Calculated properties

the transition state of the gas-phase protolysis SiCl(CH3)3 + CH3OH → Si(CH3)3(OCH3) + HCl, singlet path by ωB97X-D3(BJ) → Si-Cl distance (breaking bond) 2.41 Å, Mayer bond index of the breaking Si···Cl bond 0.67, H-O distance (breaking bond) 0.99 Å, Mayer bond index of the breaking H···O bond 0.85, Si···O separation in the nascent bond 2.03 Å, Mayer bond order (MBO) of the Si–O bond being formed 0.51
transition state (TS) of SiCl(CH3)3(g) + Si(CH3)(OSiH3)3(g) → Si(CH3)4(g) + SiCl(OSiH3)3(g), singlet path, step 1 of 2; second reactant: a molecular model of a methyl; surface modeled: a low-k organosilicate by ωB97X-D3(BJ) (remark: another of the model's groups binds in the highest saddle, which may lie too low) → r(Si–Cl) for the bond made in the reaction 3.46 Å, Si-Cl MBO (bond formed on reaction) 0.08
an intermediate of the gas-phase silylation RhCl(CO)2 + Si2Cl6 → Rh(SiCl3)(CO)2 + SiCl4, singlet, whose only reacting bonds are the old Rh-Cl and the new Rh-Si by ωB97X-D3(BJ) → r(Si–Cl) for the bond made in the reaction 3.15 Å, Si-Cl MBO (bond formed on reaction) 0.00
gas-phase reaction SiCl3(CH2CH2CH3) + Si(O)(OSiH3)2 → SiCl(OSiH3)2(OSiCl2(CH2CH2CH3)), second reactant: a molecular model of a silanone, which is an Si=O; surface modeled: silica by ωB97X-D3(BJ) → r(Si···Cl) in the product (cleaved bond) 3.72 Å, MBO(Si···Cl) for the cleaved bond in the product 0.00, d(Si–O) of the new bond in the product 1.62 Å, Mayer bond order (MBO) of the newly formed Si–O bond in the product 1.15, d(Si–Cl) of the new bond in the product 2.05 Å, Mayer bond order (MBO) of the newly formed Si–Cl bond in the product 1.14
the transition state of the gas-phase ligand exchange SiH2Cl2 + AlI3 → SiH2ClI + AlClI2, singlet path by ωB97X-D3(BJ) → Si-Cl distance (breaking bond) 2.33 Å, Mayer bond index of the breaking Si···Cl bond 0.66, Al-I distance (breaking bond) 2.55 Å, Mayer bond index of the breaking Al···I bond 0.82, Si···I separation in the nascent bond 2.79 Å, Mayer bond order (MBO) of the Si–I bond being formed 0.61
transition state of the gas-phase oxidative addition Ru(tmm)(CO)2 + SiH2Cl2 → Ru(SiH2Cl)(tmm)Cl(CO)2, singlet path; tmm: trimethylenemethane by ωB97X-D3(BJ) → Si-Cl distance (breaking bond) 2.18 Å, Mayer bond index of the breaking Si···Cl bond 0.84, Ru···Si separation in the nascent bond 2.77 Å, Mayer bond order (MBO) of the Ru–Si bond being formed 0.28, Ru···Cl separation in the nascent bond 2.45 Å, Mayer bond order (MBO) of the Ru–Cl bond being formed 0.47
transition state for gas-phase ligand exchange between HfCl4 and SiH2Cl2 to give HfHCl3 and SiHCl3, singlet path, step 1 of 2 by ωB97X-D3(BJ) → r(Si–Cl) for the bond made in the reaction 2.30 Å, Si-Cl MBO (bond formed on reaction) 0.74
gaseous SiCl3(O2CH), name: trichloro(formato)silane by ωB97X-D3(BJ) → centre-to-ligand Si–Cl distance 2.015 Å, min. Si-O distance (centre to ligand) 1.657 Å, maximum centre-to-ligand Si–O distance 2.962 Å, Cl-Si-Cl bond angle (min.) 110 deg, maximum Cl-Si-Cl angle 111 deg, smallest Cl–Si–O valence angle 84 deg